Simulation summary

According to HSE06 hybrid DFT, a neutral germanium vacancy (V(Ge)) (site 2 of 2) in LaGe2NbO8 (No. 82) (60-atom cell, from the pure elements) (remark: doubtful: it includes the strain energy of another functional's geometry) has a defect formation energy of 8.77 eV.
According to optB88-vdW, a neutral Hf vacancy (site 1 of 2) in Hf4Nb2Al3C3 (C2/c) (24-atom cell, from the pure elements) (remark: doubtful: it includes the strain energy of another functional's geometry) has a defect formation energy of 4.90 eV.
According to N12, a neutral nitrogen vacancy (V(N)) in Zr2HfN (No. 36) (32-atom cell, from the pure elements) (remark: doubtful: it includes the strain energy of another functional's geometry) has a defect formation energy of 3.72 eV.
According to WC, a neutral native aluminum interstitial (Al(i)) in Al11FeLa (No. 2) (26-atom cell, from the pure elements) (remark: doubtful: it includes the strain energy of another functional's geometry) has a defect formation energy of 2.40 eV.
At the GGA-PBEsol level, a neutral Al-on-Pt antisite in Ir3PtAl4 (P4/mmm) (32-atom cell, from the pure elements) shows a defect formation energy of 2.18 eV.
According to r2SCAN meta-GGA, a neutral Zn vacancy (site 3 of 3) in MgZnSe2 (Cm) (24-atom cell, from the pure elements) has a defect formation energy of 3.93 eV.
At the SOGGA level, a neutral Yb vacancy (next to 7 Au, 6 Sn and 1 Yb) in Yb2Au3Sn2 (C2/m) (42-atom cell, from the pure elements) (remark: doubtful: it includes the strain energy of another functional's geometry) shows a defect formation energy of 3.51 eV.
At the HSE06 hybrid DFT level, a neutral tungsten antisite on the tantalum site (W(Ta)) in MoW4Ta (No. 164) (36-atom cell, from the pure elements) (remark: doubtful: it includes the strain energy of another functional's geometry) shows a defect formation energy of 0.46 eV.
According to r2SCAN meta-GGA, a neutral hydrogen interstitial (H(i)) in Al5ScN6 (No. 115) (48-atom cell, from the pure elements) has a defect formation energy of 1.86 eV.
According to r2SCAN meta-GGA, a neutral oxygen vacancy (V(O)) (next to 1 Fe) in Fe3Sr4LiO12 (No. 229) (40-atom cell, from the pure elements) has a defect formation energy of -0.16 eV.
According to r2SCAN meta-GGA, a neutral Cr vacancy in KFeCr2O8 (C2/m) (36-atom cell, from the pure elements) (remark: not the ground state; doubtful) has a defect formation energy of 9.77 eV.
At the HSE06 hybrid DFT level, a neutral S vacancy (site 2 of 4) in Cd3ZnS4 (Cc) (32-atom cell, from the pure elements) (remark: doubtful: it includes the strain energy of another functional's geometry) shows a defect formation energy of 2.89 eV.